[optB88-vdW on rev-vdW-DF2 geometries] clean Pd(111), ordered monolayer of the thiol C10H5F17S (R-SH → RS* + ½ H2, R = 1H,1H,2H,2H-perfluorodecyl), 3.05 molecules per square nanometre, with 1 in the computational cell (remark: this kind of calculation missed its lab check; r2SCAN+rVV10's magnetism here may be an artefact; such changes were mostly too negative; noisy by about 0.05 eV): WF shift vs. uncoated substrate = 0.06 eV
[r2SCAN+rVV10 on rev-vdW-DF2 geometries] bare Au(111), ordered monolayer of the carboxylic acid C11H5F17O2 (R-COOH → RCOO* + ½ H2, R = 1H,1H,2H,2H-perfluorodecyl), 2.29 molecules per nm², 1 per cell (remark: this kind of calculation missed its lab check; such changes were mostly too negative; without the herringbone reconstruction): WF shift vs. uncoated substrate = 0.77 eV
[BEEF-vdW on rev-vdW-DF2 geometries] pristine (001) facet of monoclinic-phase ZrO2, ordered monolayer of the thiol C10H5F17S (R-SH → RS* + H*, R = 1H,1H,2H,2H-perfluorodecyl, H* on a surface anion), 3.73 molecules per square nanometre, with 1 in the computational cell (remark: this kind of calculation missed its lab check; such changes were mostly too negative; the surface may rebuild to a lower form): ΔΦ (vacuum level shift, no band bending) = 0.56 eV
[optB88-vdW on rev-vdW-DF2 geometries] pristine (1-102) face of the α polymorph of Al2O3, ordered monolayer of the thiol C18H38S (R-SH → RS* + H*, R = octadecyl, H* on a surface anion), 2.74 molecules per square nanometre, with 2 in the computational cell (remark: this kind of calculation missed its lab check; such changes were mostly too negative): ΔΦ (vacuum level shift, no band bending) = 0.14 eV
[BEEF-vdW on rev-vdW-DF2 geometries] bare tetragonal SrTiO3(001), SrO-ended, ordered monolayer of the carboxylic acid C7H6O2 (R-COOH → RCOO* + H*, R = phenyl, H* on a surface anion), 3.3 molecules per square nanometre, with 1 in the computational cell (remark: this kind of calculation missed its lab check; such changes were mostly too negative): ΔΦ (vacuum level shift, no band bending) = 1.41 eV
[r2SCAN+rVV10 on rev-vdW-DF2 geometries] clean Mo(110), ordered monolayer of the alcohol C10H5F17O (R-OH → RO* + ½ H2, R = 1H,1H,2H,2H-perfluorodecyl), 2.38 molecules per square nanometre, with 1 in the computational cell (remark: this kind of calculation missed its lab check; such changes were mostly too negative): WF shift vs. uncoated substrate = -0.73 eV
[rev-vdW-DF2] bare wurtzite ZnO(10-10), ordered monolayer of the alcohol C4H10O (R-OH → RO* + H*, R = butyl, H* on a surface anion), 4.47 molecules per nm², 3 per cell (remark: this kind of calculation missed its lab check; such changes were mostly too negative; protons moved, so the layer isn't quite the equation's product): ΔΦ (vacuum level shift, no band bending) = -1.22 eV
[rev-vdW-DF2] clean Ru(10-10), ordered monolayer of the thiol C12H26S (R-SH → RS* + ½ H2, R = dodecyl), 3.49 molecules per square nanometre, with 2 in the computational cell (remark: this kind of calculation missed its lab check; such changes were mostly too negative): WF shift vs. uncoated substrate = -1.41 eV
[optB88-vdW on rev-vdW-DF2 geometries] clean AlN(10-10), ordered monolayer of the sulfonic acid C18H38O3S (R-SO3H → RSO3* + H*, R = octadecyl, H* on a surface anion), 4.32 molecules per square nanometre, with 2 in the computational cell (remark: this kind of calculation missed its lab check; such changes were mostly too negative): ΔΦ (vacuum level shift, no band bending) = -0.73 eV
[BEEF-vdW on rev-vdW-DF2 geometries] clean Al(111), ordered monolayer of the thiol C11H24S (R-SH → RS* + ½ H2, R = undecyl), 4.84 molecules per square nanometre, with 1 in the computational cell (remark: this kind of calculation missed its lab check; such changes were mostly too negative; a thicker slab binds a little more weakly): WF shift vs. uncoated substrate = -0.86 eV
[BEEF-vdW on rev-vdW-DF2 geometries] hydroxylated rutile SnO2(110), with 4.7 terminal OH and 4.7 bridging OH per nm², ordered monolayer of the silanetriol C8H20O3Si (O-H* + R-Si(OH)3 → O-Si(OH)2R* + H2O, R = octyl), 4.66 molecules per square nanometre, with 2 in the computational cell (remark: this kind of calculation missed its lab check; sensitive to the slab's thickness; such changes were mostly too negative; the silanes aren't cross-linked): ΔΦ (vacuum level shift, no band bending) = -0.04 eV
[rev-vdW-DF2] bare RuO2(110), ordered monolayer of the carboxylic acid C9H18O2 (R-COOH → RCOO* + H*, R = octyl, H* on a surface anion), 3.4 molecules per nm², 2 per cell (remark: this kind of calculation missed its lab check; r2SCAN+rVV10's magnetism here may be an artefact; such changes were mostly too negative; without spin, though the layer may be magnetic): WF shift vs. uncoated substrate = -0.85 eV